DFT results

crystal  space group  system  functional  remark  result
Mo1 S2  -  nanosheet, in-plane strain: +1%, biaxial  GGA-PBEsol  -  strain energy 2.693 meV atom⁻¹; average in-plane stress (tensile positive) 1.669 N/m
zinc-blende BP  F-43m  +2.4% biaxial strain in the (001) plane, other dimensions held  WC  -  strain energy 17.22 meV atom⁻¹; mean in-plane stress σ_∥ (positive = tensile) 9.268 GPa
LiF  Fm-3m  +0.5% biaxial strain in the (001) plane  RPBE+D3  -  strain energy -0.060 meV atom⁻¹; mean in-plane stress σ_∥ (positive = tensile) 0.505 GPa
GeSi2O6  C222  -2.25% uniaxial strain along [001], other dimensions held  rigid-ion Morse (force field)  -  strain energy 4.259 meV atom⁻¹; uniaxial stress (tension positive) -4.087 GPa
cubic SrTiO3  Pm-3m  -4.5% biaxial strain in the (111) plane  PET-MAD-S 1.6 (machine-learned potential)  -  strain energy 60.06 meV atom⁻¹; mean in-plane stress σ_∥ (positive = tensile) -19.11 GPa
O4 Si1 Ti1  Cmmm, No. 65  (010) in-plane biaxial strain of +1%  rigid-ion Morse (force field)  -  strain energy 3.732 meV atom⁻¹; mean in-plane stress σ_∥ (positive = tensile) 6.262 GPa
rutile TiO2  P42/mnm, No. 136  (001) in-plane biaxial strain of -1%  GFN1-xTB (tight binding)  -  strain energy 1.445 meV atom⁻¹; mean in-plane stress σ_∥ (positive = tensile) -2.545 GPa
ordered Cd0.5Hg0.5Te  P3m1, No. 156  +2% biaxial (0001) strain at constant perpendicular cell length  PET-OMat-S+D3(BJ) (machine-learned potential)  -  strain energy 7.822 meV atom⁻¹; mean in-plane stress σ_∥ (positive = tensile) 1.656 GPa
zircon-type ScPO4  -  (001) in-plane biaxial strain of +1%  PET-OMat-S (machine-learned potential)  -  strain energy 1.455 meV atom⁻¹; mean in-plane stress σ_∥ (positive = tensile) 2.097 GPa
CdPSe3  R-3  +1% biaxial strain in the (0001) plane  rev-vdW-DF2  -  strain energy 1.471 meV atom⁻¹; mean in-plane stress σ_∥ (positive = tensile) 0.955 GPa
Al1 Ga5 N6  R3, No. 146  -2.4% biaxial (0001) strain at constant perpendicular cell length  r²SCAN  doubtful: two programs disagree under PBEsol  strain energy 21.92 meV atom⁻¹
ordered AlP0.5As0.5  R3m, No. 160  (11-20) in-plane biaxial strain of -3.6%  PET-OMAD-S+D3(BJ) (machine-learned potential)  -  strain energy 25.94 meV atom⁻¹; mean in-plane stress σ_∥ (positive = tensile) -5.607 GPa
O2 Zr1  Pca21, No. 29  (001) in-plane biaxial strain of -2%  CHGNet 0.3.0 (machine-learned potential)  -  strain energy 9.383 meV atom⁻¹; mean in-plane stress σ_∥ (positive = tensile) -6.753 GPa
Al4 Cu3 Ni1 Ti4  Pm, No. 6  (001) in-plane biaxial strain of -1.5%  PET-OMat-S (machine-learned potential)  -  strain energy 5.387 meV atom⁻¹; mean in-plane stress σ_∥ (positive = tensile) -4.090 GPa
Ruddlesden–Popper Sr3Ru2O7  I4/mmm, No. 139  [100] axis strained uniaxially by -2%  MACE-MPA-0 (machine-learned potential)  -  strain energy 1.970 meV atom⁻¹; uniaxial stress (tension positive) -2.384 GPa
Cu7 Mn1 Sb4  Amm2, No. 38  [001] axis strained uniaxially by +2%  PET-OMat-S (machine-learned potential)  -  strain energy 2.096 meV atom⁻¹; uniaxial stress (tension positive) 1.984 GPa
In2 S4 Zn1  -  nanosheet, in-plane strain: +2.4%, biaxial  GGA-PBE  -  strain energy 9.805 meV atom⁻¹; average in-plane stress (tensile positive) 3.575 N/m
HfSn3O8  C222  -1.5% biaxial strain in the (001) plane  GGA-PBEsol  -  strain energy 3.598 meV atom⁻¹; mean in-plane stress σ_∥ (positive = tensile) -2.620 GPa
Ag2 Al1 Ga1 O4  P-6m2, No. 187  (10-10) in-plane biaxial strain of +0.8%  GGA-PBE  -  strain energy 1.468 meV atom⁻¹; mean in-plane stress σ_∥ (positive = tensile) 2.682 GPa
ordered InP0.5As0.5  P-4m2, No. 115  uniaxially strained by +2.25% along [001], zero transverse strain  GGA-PBEsol  -  strain energy 3.262 meV atom⁻¹; uniaxial stress (tension positive) 1.775 GPa
TaMoS4  C2/m  +3% uniaxial strain along [010], other dimensions held  PBE+D3(BJ)  -  strain energy 9.489 meV atom⁻¹; uniaxial stress (tension positive) 5.692 GPa
wurtzite AlN  -  (0001) in-plane biaxial strain of +0.5%  GGA-PBE  -  strain energy 0.750 meV atom⁻¹; mean in-plane stress σ_∥ (positive = tensile) 2.186 GPa
Na2 O5 Si2  P4/mmm, No. 123  (100) in-plane biaxial strain of -0.5%  DFT-LDA  -  strain energy -0.075 meV atom⁻¹; mean in-plane stress σ_∥ (positive = tensile) 0.061 GPa
Cd1 S3 Zn2  R3, No. 146  (0001) in-plane biaxial strain of -1%  GGA-PBE  -  strain energy 1.916 meV atom⁻¹; mean in-plane stress σ_∥ (positive = tensile) -1.213 GPa